Computed values

## KCo(SO4)2 [C2/m, no. 12]
r2SCAN+U results
hole mass (at 8° from a): 3.3 m_e
hole mass (along b): 5.1 m_e
hole mass (at 8° from the normal to the ab plane): 20 m_e

## InTaO4 (indium tantalate) [C2/m, no. 12]
r2SCAN results
hole mass (along b): 1.7 m_e
hole mass (at 3° from c): 5.2 m_e
hole mass (at 3° from the normal to the bc plane): 20 m_e

## AcAlSeO6 [P312, no. 149]
r2SCAN results
hole mass (in the ab plane): 3.0 m_e
hole mass (along c): 3.0 m_e

## Ba2PdCrO6 [P-3m1, no. 164]
r2SCAN results
hole mass (in the ab plane): 6.3 m_e
hole mass (along c): 4.4 m_e

## SrFePuO6 [P-31c, no. 163]
r2SCAN+U results
hole mass (in the ab plane): 5.5 m_e
hole mass (along c): 16 m_e

## α-magnesium sesquicarbide
r2SCAN results
hole mass (along c): 0.55 m_e
hole mass (along a): 1.8 m_e
hole mass (along b): 15 m_e

## HgZnGeS4 [I-4, no. 82]
r2SCAN results
hole mass (in the ab plane): 0.70 m_e
hole mass (along c): 6.6 m_e

## BaCa2MgCl8 [P2/m, no. 10]
r2SCAN+rVV10 results
hole mass (at 18° from [101]): 2.8 m_e
hole mass (at 20° from [10−1]): 13 m_e
hole mass (along b): 18 m_e

## YInSeS [R3m, no. 160]
r2SCAN+rVV10 results
hole mass (in the ab plane): 0.60 m_e
hole mass (along c): 0.18 m_e

## Ag3NbI2F6 [C2/m, no. 12]
r2SCAN results
hole mass (at 2° from the normal to the ab plane): 0.75 m_e
hole mass (along b): 1.0 m_e
hole mass (at 2° from a): 2.3 m_e

## YF3 (yttrium trifluoride) [P-3c1, no. 165]
r2SCAN results
hole mass (in the ab plane): 6.2 m_e
hole mass (along c): 2.5 m_e

## antiferroelectric NaCN [Pmmn]
r2SCAN results
hole mass (along c): 2.1 m_e
hole mass (along b): 2.4 m_e
hole mass (along a): 10 m_e

## MgMnF6 [R-3, no. 148]
r2SCAN+U results
hole mass (in the ab plane): 5.2 m_e
hole mass (along c): 4.5 m_e

## Li2Sc2TiS6 [C2/m, no. 12]
r2SCAN results
hole mass (along b): 0.33 m_e
hole mass (at 2° from a): 0.51 m_e
hole mass (at 2° from the normal to the ab plane): 4.5 m_e

## Na2CaCeBr8 [P2/m, no. 10]
r2SCAN+rVV10 results
hole mass (at 7° from the normal to the ab plane): 7.7 m_e
hole mass (at 7° from a): 13 m_e

## SrFe3O(PO4)3 [P2_1/m, no. 11]
r2SCAN+U results
hole mass (along b): 1.4 m_e
hole mass (at 12° from a): 17 m_e
hole mass (at 12° from the normal to the ab plane): 32 m_e